crystal, symmetry, case, theory, adsorption energy of atomic hydrogen on a surface anion [eV]
Ti2VO4, "C2/m, No. 12", "(31-1) facet, on: anion", r²SCAN+U, 1.26